crystal  symmetry  case  method  result
KTaO3  R-3  (11-20) surface, 10.9 Å film  r2SCAN  surface formation energy 0.60 J/m²
Ba2MgGa4Al3  P-4m2  -  r2SCAN+SOC  DOS within ~0.4 eV of EF 0.291 states/eV per atom
C3 Nb3 Zr1  R3m  -  PBEsol  formation energy -0.60 eV atom⁻¹
Se4 Sn1 Ti1  P-3m1  antimony replacing titanium (Sb_Ti), substituted fraction x = 1/6  PET-OMat-S+D3(BJ) (machine-learned potential)  substitution energy E_sub 2.58 eV
Ag5 Au6 Cu1  Immm  -  PBEsol  formation energy -0.05 eV atom⁻¹
Mo1 Pt4  I4/m  -  PBEsol  atomic volume 14.9 Å^3/atom
CaPtNiGe2  F222  -  PBEsol+DMFT  maximum PM-phase persistent d-shell moment 0.118 μ_B; largest equal-time local magnetic moment of any d shell 0.984 μ_B; quasiparticle mass enhancement factor m*/mb 1.176
zinc silicate-V  -  copper replacing silicon (Cu_Si), substituted fraction x = 1/4  r2SCAN  substitution energy E_sub 8.83 eV
Ga1 Mn8 Zr3  P3m1  neutral manganese vacancy (V_Mn) (next to 6 Mn), supercell size: 36 atoms  PBEsol  average outward displacement of the defect's nearest neighbors -0.022 Å; maximum atomic displacement in the host lattice 0.108 Å
Pd1 Pt2 Si2  P4/mbm  -  PBEsol  atomic volume 14.2 Å^3/atom
Nb5 W2  I4/mmm  (100) surface plane, 4.8 Å thick film  r2SCAN  DOS within ~0.2 eV of EF 0.774 states/eV per atom
ordered CdSe0.875Te0.125  Pm  neutral selenium vacancy (V_Se) (site 2 of 5), 32-atom supercell, referenced to the pure elements  SevenNet-l3i5+D3(BJ) (machine-learned potential)  formation energy 2.73 eV